| compound | symmetry | system | theory | remark | result |
|---|---|---|---|---|---|
| AlGaSSe2 | P4_3 | - | r²SCAN | - | CBM effective mass 0.30 mₑ |
| LaZnGa | Imma | - | HSE | doubtful: it includes the strain energy of another functional's geometry | E_f -0.54 eV/atom |
| Hf4ZrS10 | C2/m | under +4.5% shear between [010] and [001] | DFT-LDA | - | hole effective mass (harmonic mean over directions) 0.742 mₑ |
| Sr2PtCu | P6_3/mmc | - | HSE | - | mean atomic volume 32.7 Å³/atom |